CuRuZr3 (Cmcm) by r²SCAN → Im ε_inter at ħω = 3 eV 15, Im ε_inter at ħω = 5 eV 12
Rh5SnSi (P4/mmm) by r²SCAN → Im ε_inter at ħω = 0.5 eV 89, Im ε_inter at ħω = 0.75 eV 75, Im ε_inter at ħω = 1 eV 57, Im ε_inter at ħω = 1.25 eV 37, Im ε_inter at ħω = 1.5 eV 24, Im ε_inter at ħω = 2 eV 22
Zn2Pt2Mg (C2/m) by r²SCAN → Im ε_inter at ħω = 0.5 eV 37, Im ε_inter at ħω = 0.75 eV 30, Im ε_inter at ħω = 1 eV 22, Im ε_inter at ħω = 1.25 eV 16, Im ε_inter at ħω = 1.5 eV 17, Im ε_inter at ħω = 2 eV 11
PtPdIr (C2/m) by r²SCAN → Im ε_inter at ħω = 3 eV 13, Im ε_inter at ħω = 5 eV 4.4
Zn4Au3Pd2 (C2/m) by r²SCAN → Im ε_inter at ħω = 3 eV 7.3, Im ε_inter at ħω = 5 eV 5.5
Mn4CrV5 (P4/mmm) by r²SCAN → Im ε_inter at ħω = 3 eV 26, Im ε_inter at ħω = 5 eV 9.6
AuIrSr2C (P4/mmm) by r²SCAN → Im ε_inter at ħω = 0.5 eV 5.4, Im ε_inter at ħω = 0.75 eV 2.7, Im ε_inter at ħω = 1 eV 1.8, Im ε_inter at ħω = 1.25 eV 7.5, Im ε_inter at ħω = 1.5 eV 15, Im ε_inter at ħω = 2 eV 14
Hf4AuGaN2 (P-6m2) by r²SCAN → Im ε_inter at ħω = 3 eV 12, Im ε_inter at ħω = 5 eV 5.4
Ga4CaLi (P-6m2) by r²SCAN → Im ε_inter at ħω = 0.5 eV 14, Im ε_inter at ħω = 0.75 eV 8.8, Im ε_inter at ħω = 1 eV 16, Im ε_inter at ħω = 1.25 eV 16, Im ε_inter at ħω = 1.5 eV 19, Im ε_inter at ħω = 2 eV 24
Y2AuGa3 (P3m1) by r²SCAN → Im ε_inter at ħω = 3 eV 15, Im ε_inter at ħω = 5 eV 8.7
SnAlAu2 (R-3m) by r²SCAN → Im ε_inter at ħω = 3 eV 12, Im ε_inter at ħω = 5 eV 4.7
Mn2LaBaO6 (P4/mmm) by r²SCAN+U → Im ε_inter at ħω = 3 eV 1.0, Im ε_inter at ħω = 5 eV 5.0
Mn6ZrGe6 (P6/mmm) by r²SCAN → Im ε_inter at ħω = 0.5 eV 41, Im ε_inter at ħω = 0.75 eV 38, Im ε_inter at ħω = 1 eV 35, Im ε_inter at ħω = 1.25 eV 36, Im ε_inter at ħω = 1.5 eV 34, Im ε_inter at ħω = 2 eV 23
YAgTe2 (Amm2) by r²SCAN+rVV10 → Im ε_inter at ħω = 0.5 eV 0.00, Im ε_inter at ħω = 0.75 eV 0.10, Im ε_inter at ħω = 1 eV 1.8, Im ε_inter at ħω = 1.25 eV 6.0, Im ε_inter at ħω = 1.5 eV 6.4, Im ε_inter at ħω = 2 eV 7.4
Sn3Au4La2Ge (P-4m2) by r²SCAN → Im ε_inter at ħω = 3 eV 13, Im ε_inter at ħω = 5 eV 6.4
LaMgCu10 (Pmmm) by r²SCAN → Im ε_inter at ħω = 3 eV 10, Im ε_inter at ħω = 5 eV 5.4
Pd3Ca2Li (R-3m) by r²SCAN → Im ε_inter at ħω = 3 eV 8.7, Im ε_inter at ħω = 5 eV 6.2
Sn4Pt3RhCa2 (P-4m2) by r²SCAN → Im ε_inter at ħω = 3 eV 7.3, Im ε_inter at ħω = 5 eV 6.8
Ga6ZnAg2 (C2/m) by r²SCAN → Im ε_inter at ħω = 3 eV 13, Im ε_inter at ħω = 5 eV 2.4
Al6Ag5 (C2/m) by r²SCAN → Im ε_inter at ħω = 0.5 eV 145, Im ε_inter at ħω = 0.75 eV 96, Im ε_inter at ħω = 1 eV 74, Im ε_inter at ħω = 1.25 eV 50, Im ε_inter at ħω = 1.5 eV 43, Im ε_inter at ħω = 2 eV 26
IrFeHfSc (F-43m) by r²SCAN → Im ε_inter at ħω = 3 eV 17, Im ε_inter at ħω = 5 eV 11
Pa2Ru6P (Fm-3m) by r²SCAN → Im ε_inter at ħω = 3 eV 26, Im ε_inter at ħω = 5 eV 17
PbAgBr4 (P2_1/c) by r²SCAN+rVV10 → Im ε_inter at ħω = 3 eV 0.59, Im ε_inter at ħω = 5 eV 6.5
Ti3CSe3 (P2_1/m) by r²SCAN → Im ε_inter at ħω = 0.5 eV 11, Im ε_inter at ħω = 0.75 eV 9.7, Im ε_inter at ħω = 1 eV 16, Im ε_inter at ħω = 1.25 eV 22, Im ε_inter at ħω = 1.5 eV 16, Im ε_inter at ħω = 2 eV 11
In3Ag (P4/mmm) by r²SCAN → Im ε_inter at ħω = 3 eV 4.3, Im ε_inter at ħω = 5 eV 1.5
Sn2IrRhMg4 (P-6m2) by r²SCAN → Im ε_inter at ħω = 0.5 eV 22, Im ε_inter at ħω = 0.75 eV 20, Im ε_inter at ħω = 1 eV 15, Im ε_inter at ħω = 1.25 eV 12, Im ε_inter at ħω = 1.5 eV 13, Im ε_inter at ħω = 2 eV 14
In2RhRuLa6 (R-3) by r²SCAN → Im ε_inter at ħω = 0.5 eV 65, Im ε_inter at ħω = 0.75 eV 54, Im ε_inter at ħω = 1 eV 39, Im ε_inter at ħω = 1.25 eV 29, Im ε_inter at ħω = 1.5 eV 27, Im ε_inter at ħω = 2 eV 22
Ir4Mg (I4/m) by r²SCAN → Im ε_inter at ħω = 3 eV 22, Im ε_inter at ħω = 5 eV 7.1
CuPdZrMg (F-43m) by r²SCAN → Im ε_inter at ħω = 0.5 eV 78, Im ε_inter at ħω = 0.75 eV 36, Im ε_inter at ħω = 1 eV 20, Im ε_inter at ħω = 1.25 eV 14, Im ε_inter at ħω = 1.5 eV 12, Im ε_inter at ħω = 2 eV 12
Sc2HfAl9 (P4/mmm) by r²SCAN → Im ε_inter at ħω = 3 eV 20, Im ε_inter at ħω = 5 eV 12
Os2GdGeSi (I4mm) by r²SCAN → Im ε_inter at ħω = 0.5 eV 33, Im ε_inter at ħω = 0.75 eV 30, Im ε_inter at ħω = 1 eV 21, Im ε_inter at ħω = 1.25 eV 15, Im ε_inter at ħω = 1.5 eV 12, Im ε_inter at ħω = 2 eV 10
CeB2C (R-3m) by r²SCAN → Im ε_inter at ħω = 3 eV 8.7, Im ε_inter at ħω = 5 eV 8.4